Calculated properties

We ran DFT (PBEsol) on a neutral La vacancy (V_{La}) in tetragonal LaNb2Al4 in I4/mmm (cell size N_atoms = 28) and found that its DOS near EF (about ±0.4 eV) is 0.680 states/eV per atom.
When orthorhombic Sr2GeS4 in Fddd is calculated with LMBJ, the reciprocal of the direction-averaged inverse hole effective mass is 1.152 m₀.
We ran optPBE-vdW on rhombohedral SrNiCuSi (11-20) in R3m (10.1 Å thick) and found that its DOS near EF (about ±0.2 eV) is 0.649 states/eV per atom.
When tetragonal RbSrSb in P4/nmm is calculated with PET-OMAD-S (machine-learned potential), the incompressibility is 16 GPa.
We ran DFT (PBEsol) on substitutional Ga on the Zn site (Ga_{Zn}) in tetragonal Y2Co2Zn in P4/mbm (1 out of 6) and found that its DOS near EF (about ±0.4 eV) is 0.937 states/eV per atom, its spin polarization near EF is -1.75 %, its total spin magnetic moment of the cell is 0.560 Bohr magnetons and its highest spin magnetic moment among all atomic sites is 0.340 Bohr magnetons.
We ran DFT (PBEsol) on orthorhombic Y2Cu4Al3Ga in Amm2 and found that its mean atomic volume is 16.9 Å³/atom.
When a sheet of monoclinic TiMoSe4 in Cm (1L) is calculated with r2SCAN+D3(BJ), the DOS near EF (about ±0.2 eV) is 0.534 states/eV per atom.
We ran DFT (r2SCAN) on the (10-10) surface of Fe6SiGe2 in P-62m (16.7 Å film) and found that its vacuum work function is 4.65 eV.
When As substituting for Pt in L12 TiPt3 in Pm-3m (1 in 24) is calculated with optB86b-vdW (remark: doubtful: it includes the strain energy of another functional's geometry), the substitutional energy is 2.41 eV.
When Al substituting for Ga in YCoGa in P31m (1 in 9) is calculated with DFT (r2SCAN), the ΔV_atom/V_atom is 0.062 %.
We ran r2SCAN+rVV10 on cubic Mn3AuN in Pm-3m (remark: not the ground state) and found that its DOS near EF (about ±0.4 eV) is 0.257 states/eV per atom, its spin polarization near EF is -13.06 % and its highest spin magnetic moment among all atomic sites is 3.437 Bohr magnetons.
When orthorhombic Ta8Cd2C4AsP in Imm2 is calculated with DFT (r2SCAN), the average bond length from P to its 6 closest atoms is 2.558 Å.